Calculated properties

r2SCAN+rVV10 gives a Si atom (in ClH3NSi; bonded to H, N and Cl, and to O of the surface) of the adsorbed product of the step O-SiHCl2* + NH3 → O-SiHCl(NH2)* + HCl (earlier: SiHCl3 binds at O-H and loses Cl as HCl) on silanol-terminated SiO2 (α-cristobalite, (101) face) with 4.9 single ≡Si–OH sites per nm² (adsorbed at an areal density of 0.61/nm²) (remark: the product may have lower forms) a Si–H bond length of 1.47 Å, a Si–N bond length of 1.72 Å, a Si–Cl bond length of 2.06 Å, a bond length between adsorbate Si and surface O of 1.61 Å and a height z (z = 0 at the top heavy atom of the adsorbate-free surface) of 1.5 Å. r2SCAN+rVV10 gives a surface Si atom (bonded to H and 3 Si; 1.5 Å below the adsorbate-free surface's top heavy atom) beside reacted trisilylamine (split into FH8NSi3 (with F from the slab, with no bond to the surface) and H (on Si)) on Si(100)-(2×1), with one F on each dimer atom (coverage 0.85 per nm²) (remark: other products may be lower) a Si–H bond length of 1.48 Å, a length of the shortest silicon–silicon bond of 2.35 Å and a max. Si-Si bond distance of 2.41 Å.